Simulation summary

## amorphous-phase Ga2O3, O atom (neighbours Ga at 1.84 Å (which has 4 O), Ga at 1.89 Å (4 O), Ga at 2.01 Å (6 O)), defect-free, quenched sample 3, 1 eV broadening, energy scale calibrated to ZnO's measured peak
r2SCAN with a full core hole results
remark: such values missed their lab check; a learned potential made the glass
onset of the O K-edge absorption (where the cross-section reaches 0.25 Mb): 532.73 eV
centroid of the O K-edge absorption (over 528 to 548 eV): 538.90 eV
peak energy of the O K-edge absorption (1st of 4 peaks): 534.8 eV
peak energy of the O K-edge absorption (2nd of 4 peaks): 536.9 eV
peak energy of the O K-edge absorption (3rd of 4 peaks): 538.7 eV
peak energy of the O K-edge absorption (4th of 4 peaks): 545.2 eV

## Si(100)-(2×1) with two Cl atoms per dimer, one at each end, C atom (in C4H10Ga; bonded to 2 H, C and Ga; one of 2 alike) of reacted GaEt3 (split into C4H10ClGa (with Cl from the slab, with no bond to the surface) and C2H5 (on Si)), coverage 0.85 per nm²
r2SCAN ΔSCF on r2SCAN+rVV10 geometries results
remark: not checked against measurements; other products may be lower
core-level C 1s binding-energy shift (relative to C bonded to 2 H, C and Ga in gaseous GaEt3): -0.65 eV
initial-state part of the C 1s shift (relative to C bonded to 2 H, C and Ga in gaseous GaEt3): 0.54 eV
final-state (screening) part of the C 1s shift (relative to C bonded to 2 H, C and Ga in gaseous GaEt3): -1.19 eV